With r2SCAN, we obtain for tungsten mononitride [Pnma] an interband ε<sub>2</sub> at 3 eV of 17 and an interband ε<sub>2</sub> at 5 eV of 9.0.
Calculations on HfTiPd<sub>2</sub> [P4/mmm] with r2SCAN yield an absolute value of eQV_zz/h at the titanium nucleus of 10.1 MHz, a highest nuclear quadrupole resonance frequency of titanium of 2.14 MHz, a Pd-site V<sub>zz</sub> of 1.99 ×10²¹ V/m², an asymmetry parameter of the electric field gradient at Pd of 0.23, an absolute value of eQV_zz/h at the palladium nucleus of 31.8 MHz and a highest nuclear quadrupole resonance frequency of palladium of 9.44 MHz.
With r2SCAN, we obtain for the 119Sn Mössbauer resonance in SrIr<sub>4</sub>SnP<sub>2</sub> [P4/mmm] a Sn Mössbauer isomer shift with respect to CaSnO<sub>3</sub> or SnO<sub>2</sub> of 1.20 mm/s, a QS(Sn) of 0.25 mm/s, a Sn-site V<sub>zz</sub> of -3.05 ×10²¹ V/m² and an asymmetry parameter of the electric field gradient at Sn of 0.00.
Calculations on Mg<sub>3</sub>Ag<sub>2</sub>Au<sub>4</sub> [C2/c] with r2SCAN yield a NN Mg–Au separation of 2.74 Å and a NN Ag–Au separation of 2.81 Å.